Computed values

PBEsol on HSE06 geometries run on quartz (silicon(IV) oxide) (P3_221), Ag_Si defect, charge +1, spin 1, about C1 symmetry, nucleus: O with 2 Si at 1.60 to 1.62 Å, 2.54 Å from the atom with the most spin (remark: a lower, rearranged state exists; may be spin-contaminated) finished: ¹⁷O isotropic hyperfine coupling constant = -0.23 MHz, ¹⁷O anisotropic HFCC A_aniso (A∥ = A_iso + 2A_aniso) = -6.26 MHz, e²qQ/h for ¹⁷O = -4.82 MHz, Voronoi spin population of the atom = 0.080 electrons
PBE0-D3(BJ)//ωB97X-D3(BJ) run on gas-phase ion-pair formation e⁻ + GeH2(NMe2) → GeH2⁻ + NMe2⁺ (rearranged) + e⁻ (remark: not checked against measurements) finished: 0 K thermochemical threshold energy = 6.86 eV
r²SCAN run on Sc- and W-codoped o-ZrO2 (Pca2₁), Sc at 6.25% and W at 3.12% of the cation sublattice, fully relaxed, one Zr29Sc2WO64 special quasirandom structure (SQS), single-domain, x_1 along the long axis and x_3 along P, with P referenced to fluorite (remark: not checked against measurements) finished: piezoelectric tensor component e33 = -1.71 C m⁻², piezoelectric tensor component e31 = -2.51 C m⁻², piezoelectric tensor component e32 = -2.09 C m⁻², piezoelectric tensor component e15 = -0.38 C m⁻², piezoelectric tensor component e24 = 0.69 C m⁻²
ωB97M-V/SMD//B3LYP-D4 run on intermediate in the aqueous cleavage of the Si-H bond of Si(OH)-H on an edge of a ten-atom cage cut from silicon and capped with H, as on a (100) face (a cluster model of silicon) by NH2O⁻, 3 further explicit waters, etchant at 1 mol/L, associative path; at this point: adduct finished: WBI of the Si–H bond to the leaving group = 0.83, IAO-derived charge of the silicon center = 0.95 e, IAO charge q(H) of the leaving atom = -0.20 e
ωB97X-D3(BJ) run on gaseous WCl5(thf), name: pentachloro(tetrahydrofuran)tungsten finished: largest ∠Cl–W–O = 180 °
optB88-vdW//rev-vdW-DF2 run on reaction Ni(CH2CHCH2)(Cp)* → Ni(CH2CHCH2)* + (Cp)* on Ni-terminated δ-Ni2Si(100) (axes b < a < c) precovered with 4.8 I per nm², cell cross-section 1.05 nm^2 (remark: the same calculation in rev-vdW-DF2 missed its lab check on clean surfaces' barriers; the layer rearranges into a higher form than its reference, and a lower one may exist) finished: activation barrier relative to the adsorbed reactant = 1.12 eV, saddle-point energy with respect to the gaseous reactant = 0.07 eV
r²SCAN run on Cl diffusion along the coincidence interface of W(001) with TiN(001), matched at 8:9 surface cells, rotated by 45°, TiN strained by -0.2% and -0.2% (remark: this method missed its lab check; an idealized interface; may depend on the cell's width) finished: Ea along [-100], with any defect formation energy included = 2.80 eV, activation energy difference relative to bulk diffusion, along the easiest direction = -1.18 eV, lowest grain-boundary diffusion activation energy relative to bulk, including the segregation energy = -5.33 eV
r²SCAN run on amorphous In-Ga-O with In:Ga = 3:1, In atom (bonded to 5 O and 1 H; to 6 O without the defect; 2.22 Å from the defect) at an O vacancy holding two H (charge +2; as one H on metal and a hydroxyl; the missing O was bonded to 4 In; nearest metals In at 2.2 Å, In at 2.2 Å, In at 2.2 Å, In at 2.7 Å and In at 3.8 Å) (remark: such values missed their lab check, which had only other elements; a learned potential made the glass; the sign means little, as η is near 1) finished: quadrupole coupling constant C_Q of ¹¹⁵In = 141 MHz, EFG asymmetry parameter η = 0.91
r²SCAN run on baddeleyite-type hafnium dioxide, Ba_Hf-C_O associate, O site (3 × Hf, 2.04–2.14 Å), q = +2 finished: Bader partial charge q on one oxygen atom lying 3.5 Å from the defect center = -1.28 e, Bader partial charge q on one oxygen atom lying 3.6 Å from the defect center = -1.33 e, Bader partial charge q on one oxygen atom lying 4.0 Å from the defect center = -1.35 e, Bader partial charge q on one oxygen atom lying 4.2 Å from the defect center = -1.34 e, Bader partial charge q on one oxygen atom lying 4.5 Å from the defect center = -1.31 e, Bader partial charge q on one oxygen atom lying 4.6 Å from the defect center = -1.32 e
harmonic transition-state theory on rev-vdW-DF2 run on detachment of the CH2CHCHCHCHCH ring from Rh(cyclo[CH2CHCHCHCHCH])* on Rh(100), with both the ring and Rh remaining adsorbed (remark: this method missed its lab check on barriers; a bond is so stretched that an adsorbate may be little more than its pieces) finished: log10 k_fwd (s⁻¹) at 200 °C = 9.4, log10 k_fwd (s⁻¹) at 300 °C = 10.0, log10 k_fwd (s⁻¹) at 400 °C = 10.4
RPBE//r2SCAN+rVV10 run on I-adsorbed Si(100) (θ = 10.2 I/nm², clean starting surface: p(2×2), buckled dimers), removal of one surface atom as SiI2(g), 1.18 nm^2 surface supercell (remark: not checked against measurements; a rebuilt layer, which a real surface needn't reach; an upper bound) finished: ΔE_rem (minimum over sites found, any ligands supplied by the surface) = -0.22 eV
HSE run on interstitial C near the interface between nitrided SiO2 and the polar faces of 4H-SiC, 0.6 Å into the amorphous SiO2 from interface 2, the C face, (000-1), of 4H-SiC against nitrided SiO2, bonded to 1 C + 1 O at charge +2, bonded to 1 C + 1 O + 1 Si at charge -2 (remark: one site in one model; shallow levels aren't counted; includes a wider rearrangement of the stack) finished: stable charge state q at EF = EV (4H-SiC) = 2 e, defect charge state with the Fermi level at the conduction band edge of 4H-SiC = 0.00 e
r2SCAN on r2SCAN+rVV10 geometries run on θ-TaN(0001), with a full layer of NH in the places of the next N, adsorbed product of the step N-H* + MoO2Cl2 → N-MoO2Cl* + HCl, adsorption density 1.12 nm⁻² (remark: an idealized termination; the program warned about the relaxation's electronic state; the product may have lower forms) finished: post-adsorption work function φ = 4.85 eV
BEEF-vdW on rev-vdW-DF2 geometries run on pristine GaN(10-10), ordered monolayer of the carboxylic acid C3H6O2 (R-COOH → RCOO* + H*, R = ethyl, H* on a surface anion), Γ = 3.04 molecules nm⁻², 1/cell (remark: this kind of calculation missed its lab check; such changes were mostly too negative) finished: ΔWF upon coating (vacuum-level offset, band bending not included) = -1.49 eV
DD-PBE0 on HSE06 geometries run on diamond-cubic Ge (Fd-3m), vacancy of Ge next to interstitial F, at the measured lattice, charge 0, spin 1/2, about Cs symmetry, nucleus: Ge with 4 Ge at 2.43 to 2.45 Å, 2.43 Å from the atom with the most spin (remark: sensitive to the k-mesh; the isotropic part lacks core polarization) finished: isotropic ⁷³Ge hyperfine constant = -9.59 MHz, ⁷³Ge anisotropic hf coupling A_aniso (A∥ = A_iso + 2A_aniso) = -2.34 MHz
harmonic transition-state theory on rev-vdW-DF2 run on reaction (CH3)2NNH2* → N(CH3)2* + NH2* on Ru(0001) precovered with 2.9 tmm per nm², 1.02 nm² cell, tmm: trimethylenemethane (remark: this method missed its lab check on clean surfaces' barriers; any barrier to entering the layer is left out; may be too fast, as any rise to the separated fragments isn't counted) finished: log10 of the reactive sticking coefficient at 300 °C, neglecting site blocking by the layer = -5.3
rev-vdW-DF2 run on pristine TiN(100), ordered monolayer of the thiol C7H8S (R-SH → RS* + ½ H2, R = benzyl), Γ = 3.74 molecules nm⁻², 1/cell (remark: this kind of calculation missed its lab check; such changes were mostly too negative) finished: work function change upon coating = 0.89 eV
HSE06+D3(BJ) run on W on Hf's site near the interface of amorphous HfO2 on monolayer WS2, 5.7 Å into the amorphous HfO2 from interface 1, at a site bonded to 6 O, Fermi level at the VBM of monolayer WS2, against bcc W and hcp Hf (remark: one site in one model; a hybrid's energy for a metal is a doubtful reference; not checked against measurements) finished: formation energy for a defect charge of +2 = 2.22 eV, formation energy for a defect charge of +1 = 3.84 eV, formation energy for a defect charge of 0 = 6.15 eV
RPBE//rev-vdW-DF2 run on the reaction SiHCl3* → SiHCl2* + Cl* on Si-terminated MnP-type RhSi(011) (axes b < a < c) precovered with 3.8 CH2CHCH2 per nm², 1.58 nm² cell (remark: the layer has a lower arrangement that the search missed; the layer rearranges into a higher form than its reference, and a lower one may exist; any barrier to entering the layer is left out; the saddle is mainly another motion than the bond's breaking; further bonds break past the saddle) finished: saddle-point energy with respect to the gaseous reactant = 0.91 eV
r²SCAN run on monoclinic gallia, Hf_Ga-V_Ga associate, global-minimum configuration found for each charge state (remark: not checked against measurements) finished: lowest principal elastic dipole moment at charge -2 and EF = Ev (positive sign: defect expands the lattice) = 1.6 eV, middle eigenvalue of the elastic dipole tensor, charge state -2, EF at the valence band maximum (positive for lattice expansion) = 8.6 eV, maximum principal elastic dipole, charge -2, EF − E_VBM = 0 (positive for expansion) = 18.1 eV
harmonic transition-state theory on rev-vdW-DF2 run on adsorbed CH2CH splitting into adsorbed CH2 and CH on θ-CuAl2(101) (Al/Cu-terminated) (remark: this method missed its lab check on barriers; the barrier may be too low, as DFT didn't follow the whole path) finished: log10 k_fwd (s⁻¹) at 200 °C = -1.1, log10 k_fwd (s⁻¹) at 300 °C = 1.3, log10 k_fwd (s⁻¹) at 400 °C = 3.0, log10 of the backward rate constant in site⁻¹ s⁻¹ at 300 °C and unit coverages = 6.5
HSE06-D3(BJ)//r2SCAN+rVV10 run on bare amorphous InGaZnO4, reaction SiH(NMe2)3 → SiH(NMe2)2* + NMe2* (dissociative adsorption), 1.16 nm² cell (remark: not checked against measurements; one patch of a glass that a learned potential made) finished: reaction energy ΔE (separated reactants → product) = -1.68 eV, reaction energy from separated reactants to product at the most stable site found = -3.58 eV
RPBE on rescaled r2SCAN geometries run on Pd2Al3 (P-3m1), freestanding 0.52 nm (0001) film, 5 atomic planes, Al termination top and bottom, bulk-truncated d12(Al–Pd) = 1.02 Å, 300 K, I ∥ [1-100] (remark: not checked against measurements) finished: ballistic Landauer conductance per width = 4.71 G₀/nm, area-specific ballistic conductance G_bal/A = 0.698 ×10¹⁵ S/m², (G_bal/A)/(G_bal/A)_bulk = 1.25, conductivity ratio σ/σ_bulk assuming equal, constant relaxation times = 1.27
r2SCAN+rVV10 run on •Ge≡Ge3 defect near the GeO2/Ge(001) interface, 0.9 Å into the Ge from interface 1, total charge 0, reaction: Ge-H + HCl → Ge-Cl + H2 (remark: one path at one site in one model; not checked against measurements) finished: IS energy vs. isolated neutral passivated site + HCl(g) = -0.11 eV, TS energy vs. isolated neutral passivated site + HCl(g) = 1.57 eV, final-state energy relative to the isolated neutral passivated site and gas-phase HCl = 0.51 eV, energy of the separated products relative to the separated reactants = -0.14 eV
HSE06 (partly with r2SCAN force constants) + T-matrix and Boltzmann transport run on zinc-blende carborundum, Ca_C defect, charge state +2, off-center Ca, free-carrier scattering neglected, defect concentration 1×10²⁰ cm⁻³ (remark: the same calculation in r2SCAN missed its lab check on dopants that give free carriers; the defect's scattering is probably a little low; may not be converged in the phonon mesh; from a small supercell, whose images affect the defect strongly) finished: κph at 300 K for a 20 nm phonon-boundary scattering length = 26.6 W/m·K, κph at 300 K for a 100 nm phonon-boundary scattering length = 51.7 W/m·K, κph at 300 K for a 1000 nm phonon-boundary scattering length = 79.9 W/m·K
ωB97M-V//ωB97X-D3(BJ) run on gaseous Fe(CO)4(N2)⁺, cation of: tetracarbonyl(dinitrogen)iron finished: ground-state 2S + 1 value = 2
r²SCAN run on amorphous Ga-Zn-O with Ga:Zn = 1:1, O atom (bonded to 2 Ga and 1 Zn; 3.42 Å from the defect) at an O vacancy (charge +2; the missing O was bonded to 2 Ga and 1 Zn; nearest metals Ga at 3.0 Å, Zn at 3.0 Å, Ga at 3.0 Å, Ga at 3.0 Å and Ga at 3.7 Å) (remark: such values missed their lab check; a learned potential made the glass; includes a lasting rearrangement of the glass) finished: ¹⁷O NMR quadrupolar coupling parameter C_Q = 6.57 MHz, EFG asymmetry parameter η = 0.38
transition-state theory with Eckart tunneling on CCSD(T)//ωB97X-D3(BJ) run on homogeneous gas reaction RuO4 + GeH4 → RuO2(GeH3O)(OH) (addition route) (remark: not checked against measurements; may be far slower at low pressure; its basis overbinds saddles with such heavy atoms, so the barrier is probably too low) finished: log₁₀[k∞(100 °C)/(cm³ molec⁻¹ s⁻¹)] = -16.3, log₁₀[k∞(200 °C)/(cm³ molec⁻¹ s⁻¹)] = -15.5, log₁₀[k∞(300 °C)/(cm³ molec⁻¹ s⁻¹)] = -14.9, log₁₀[k∞(400 °C)/(cm³ molec⁻¹ s⁻¹)] = -14.4
ωB97M-V//ωB97X-D3(BJ) run on the reactant complex of the gas-phase protolysis BBr3 + (CH3)2NNH2 → BBr2NHN(CH3)2 + HBr, singlet (remark: not checked against measurements) finished: ΔH(298 K) relative to separated reactants = -146.8 kJ mol⁻¹
HSE run on monoclinic zirconium oxide (P2_1/c), Mg_Zr-Ti_Zr associate, charge -1, spin 1/2, about C1 symmetry, nucleus: Zr with 7 O at 2.03 to 2.26 Å, 2.21 Å from the atom with the most spin (remark: this charge is never the stable one; the isotropic part is numerically unsure by about 3 MHz; the isotropic part lacks core polarization) finished: smallest-magnitude principal value of the ⁹¹Zr hyperfine tensor = 10.7 MHz, intermediate-magnitude principal value of the ⁹¹Zr hyperfine tensor = 11.1 MHz, largest-magnitude principal value of the ⁹¹Zr hyperfine tensor = 12.8 MHz
HSE06 (relaxed in HSE06) run on interstitial oxygen in amorphous indium gallium oxide (In:Ga = 2:1), at a site where it rests at charge 0 as a peroxide ion, with O bonded to Ga at 2.14 Å, In at 2.24 Å, In at 2.44 Å, and O bonded to Ga at 2.05 Å, In at 2.23 Å, In at 2.40 Å, In at 2.63 Å, Fermi level at the conduction band minimum, against ½O2 (remark: a learned potential made the glass; not checked against measurements, and a related check on crystals missed; one site in one model) finished: energy of formation for charge state -2 = -1.42 eV
r²SCAN run on added helium atom in amorphous Ta2N, top of the lowest-barrier long-range migration path in one cell, tantalum neighbors at 1.82, 2.05 and 2.19 Å (remark: a learned potential made the glass) finished: He Bader charge = -0.13 e, estimated partial volume per He atom = 6.2 Å3, Δr_max over all host atoms (found for Ta) = 0.38 Å